DFT results

compound & space group & case & functional & remark & result \\
\hline
Au$_{2}$O$_{3}$ & Fdd2, no. 43 & H$_{i}$ center, in equilibrium with the phases into which the crystal would decompose & r2SCAN with HSE06 band edges & further charges may be stable & formation energy with Fermi level at valence band top (charge +1) -0.80 eV \\
BaSiF6 & R-3m & B on Si's site, in the growth that favours it most & r2SCAN with HSE06 band edges & - & formation energy with Fermi level at valence band top (charge +1) 1.64 eV; formation energy with Fermi level at valence band top (charge 0) 2.68 eV; formation energy with Fermi level at valence band top (charge -1) 5.17 eV \\
delafossite YCuO2 & R-3m & Mg on Y's site, in the growth that favours it most & r2SCAN with HSE06 band edges & further charges may be stable & formation energy with Fermi level at valence band top (charge 0) 1.44 eV; formation energy with Fermi level at valence band top (charge -1) 2.11 eV \\
Bi$_{4}$SnS$_{7}$ & P$\bar{3}$m1, no. 164 & v$_{S}$ center, site 2d at 1/3 2/3 0.92, in the growth that favours it most & r2SCAN+rVV10 with HSE06 band edges & further charges may be stable & formation energy with Fermi level at valence band top (charge +2) -1.10 eV; formation energy with Fermi level at valence band top (charge +1) -0.03 eV; formation energy with Fermi level at valence band top (charge 0) 1.04 eV \\
Sr2P2S6 & P21/c & interstitial H, in the growth that favours it most & r2SCAN with HSE06 band edges & - & formation energy with Fermi level at valence band top (charge +1) -0.33 eV; formation energy with Fermi level at valence band top (charge 0) 2.29 eV; formation energy with Fermi level at valence band top (charge -1) 4.34 eV \\
Cd$_{2}$Ge$_{2}$As$_{3}$P & C2, no. 5 & v$_{P}$ center, in the growth that favours it most & r2SCAN+rVV10 with HSE06 band edges & - & formation energy with Fermi level at valence band top (charge 0) 1.69 eV; formation energy with Fermi level at valence band top (charge -1) 2.01 eV; formation energy with Fermi level at valence band top (charge -2) 3.19 eV; formation energy with Fermi level at valence band top (charge -3) 4.60 eV \\
K$_{4}$GeSe$_{4}$ & P$\bar{4}$3n, no. 218 & v$_{Se}$ center, site 24i at 0.1 0.35 0.61, in the growth that favours it most & r2SCAN+rVV10 with HSE06 band edges & further charges may be stable & formation energy with Fermi level at valence band top (charge +2) -0.73 eV; formation energy with Fermi level at valence band top (charge +1) -0.20 eV; formation energy with Fermi level at valence band top (charge 0) 0.93 eV \\
Sr$_{2}$InTaO$_{6}$ & C2/m, no. 12 & H$_{i}$ center, in the growth that favours it most & r2SCAN with HSE06 band edges & further charges may be stable & formation energy with Fermi level at valence band top (charge +1) -1.85 eV; formation energy with Fermi level at valence band top (charge -1) 6.49 eV \\
Cu$_{3}$InTiTe$_{4}$ & P2$_{1}$/m, no. 11 & v$_{Ti}$ center, in the growth that favours it most & r2SCAN+rVV10 with HSE06 band edges & further charges may be stable; By its imaginary polar vibration the perfect crystal would distort at 0 K, and these numbers are for the undistorted form & formation energy with Fermi level at valence band top (charge +2) 1.93 eV; formation energy with Fermi level at valence band top (charge +1) 1.79 eV; formation energy with Fermi level at valence band top (charge 0) 1.61 eV; formation energy with Fermi level at valence band top (charge -1) 1.97 eV; formation energy with Fermi level at valence band top (charge -2) 2.21 eV; formation energy with Fermi level at valence band top (charge -3) 3.03 eV \\
ScInSe$_{2}$ & R3m, no. 160 & Se$_{In}$ center, in the growth that favours it most & r2SCAN+rVV10 with HSE06 band edges & - & formation energy with Fermi level at valence band top (charge 0) 1.65 eV; formation energy with Fermi level at valence band top (charge -1) 1.65 eV \\
K$_{2}$SeBr$_{6}$ & P4/mnc, no. 128 & v$_{Br}$ center, site 8h at 0.21 0.3 0, in equilibrium with the phases into which the crystal would decompose & r2SCAN+rVV10 with HSE06 band edges & - & formation energy with Fermi level at valence band top (charge +1) -0.42 eV; formation energy with Fermi level at valence band top (charge 0) 0.81 eV; formation energy with Fermi level at valence band top (charge -1) 2.48 eV \\
Cu2HfSe3 & C2/m & As on Se's site, site 4i at 0.25 0 0.22, in the growth that favours it most & r2SCAN with HSE06 band edges & - & formation energy with Fermi level at valence band top (charge 0) 1.26 eV; formation energy with Fermi level at valence band top (charge -1) 1.30 eV \\
α-SrCN$_{2}$ & - & v$_{Sr}$ center, in the growth that favours it most & r2SCAN with HSE06 band edges & further charges may be stable & formation energy with Fermi level at valence band top (charge +2) 6.14 eV; formation energy with Fermi level at valence band top (charge 0) 5.81 eV; formation energy with Fermi level at valence band top (charge -1) 6.70 eV; formation energy with Fermi level at valence band top (charge -2) 8.61 eV \\
double perovskite Ba$_{2}$MgMoO$_{6}$ & - & v$_{Ba}$ center, in the growth that favours it most & r2SCAN with HSE06 band edges & further charges may be stable & formation energy with Fermi level at valence band top (charge +2) 2.34 eV; formation energy with Fermi level at valence band top (charge +1) 3.38 eV; formation energy with Fermi level at valence band top (charge 0) 4.71 eV; formation energy with Fermi level at valence band top (charge -1) 5.20 eV; formation energy with Fermi level at valence band top (charge -2) 6.21 eV \\
Cd$_{2}$Si$_{2}$AsP$_{3}$ & C2, no. 5 & v$_{Si}$ center, in the growth that favours it most & r2SCAN with HSE06 band edges & further charges may be stable & formation energy with Fermi level at valence band top (charge -3) 6.93 eV; formation energy with Fermi level at valence band top (charge -4) 8.58 eV \\
CdIn$_{4}$As$_{4}$Se & R3m, no. 160 & Se$_{As}$ center, site 3a at 0 0 0.05, in the growth that favours it most & r2SCAN+rVV10 with HSE06 band edges & Its formation energy is below zero at every Fermi level, so either the crystal takes up this defect in bulk, or a competing phase that would limit it isn't listed & formation energy with Fermi level at valence band top (charge +1) -0.71 eV; formation energy with Fermi level at valence band top (charge 0) -0.28 eV \\
MgP$_{2}$ & P4$_{3}$2$_{1}$2, no. 96 & N$_{P}$ center, site 8b at 0.02 0.02 0.63, in the growth that favours it most & r2SCAN with HSE06 band edges & - & formation energy with Fermi level at valence band top (charge 0) 1.66 eV; formation energy with Fermi level at valence band top (charge -2) 6.31 eV \\
NdCuS2 & P21/c & F on S's site, site 4e at 0.09 0.73 0.5, in the growth that favours it most & r2SCAN with HSE06 band edges & - & formation energy with Fermi level at valence band top (charge +1) 0.38 eV; formation energy with Fermi level at valence band top (charge 0) 2.42 eV \\
CdAlSbS & R3m, no. 160 & Mg$_{Al}$ center, in the growth that favours it most & r2SCAN+rVV10 with HSE06 band edges & - & formation energy with Fermi level at valence band top (charge 0) 2.30 eV; formation energy with Fermi level at valence band top (charge -1) 2.35 eV \\
orthorhombic ZnSb & Pbca & As on Sb's site, in the growth that favours it most & r2SCAN with HSE06 band edges & further charges may be stable & formation energy with Fermi level at valence band top (charge 0) 0.36 eV; formation energy with Fermi level at valence band top (charge -2) 1.56 eV \\
Bi2MgO6 & P42/mnm & Bi vacancy, in equilibrium with the phases into which the crystal would decompose & r2SCAN with HSE06 band edges & further charges may be stable & formation energy with Fermi level at valence band top (charge +3) 1.71 eV; formation energy with Fermi level at valence band top (charge +2) 1.71 eV \\
AgCuHgSiS$_{4}$ & I$\bar{4}$, no. 82 & v$_{Ag}$ center, in the growth that favours it most & r2SCAN with HSE06 band edges & - & formation energy with Fermi level at valence band top (charge +1) 1.67 eV; formation energy with Fermi level at valence band top (charge 0) 1.06 eV; formation energy with Fermi level at valence band top (charge -1) 1.12 eV \\
InGaAlSb3 & Imm2 & Si on Ga's site, in the growth that favours it most & r2SCAN+rVV10 with HSE06 band edges & - & formation energy with Fermi level at valence band top (charge +1) 0.36 eV; formation energy with Fermi level at valence band top (charge 0) 1.30 eV; formation energy with Fermi level at valence band top (charge -1) 2.54 eV \\
xenotime TbPO$_{4}$ & - & S$_{O}$ center, in the growth that favours it most & r2SCAN with HSE06 band edges & further charges may be stable & formation energy with Fermi level at valence band top (charge +4) -1.04 eV; formation energy with Fermi level at valence band top (charge +3) -0.83 eV; formation energy with Fermi level at valence band top (charge +2) -1.18 eV; formation energy with Fermi level at valence band top (charge +1) 0.36 eV; formation energy with Fermi level at valence band top (charge 0) 1.89 eV; formation energy with Fermi level at valence band top (charge -1) 8.98 eV \\